{"formula": "Al2SeS2", "sg": "I4_1md, No. 109", "xc": "r2SCAN", "bulk modulus B [GPa]": 33}